Crystal & Space group & System & Functional & Surface energy per unit area [J m⁻²] \\
\hline
LiSr₁₅(O₂)₁₆ & P1, no. 1 & (001) slab & r2SCAN & 0.4 \\
Ta₂Co₃Ga & P6₃/mmc, no. 194 & (112̄3) slab & r2SCAN & 2.7 \\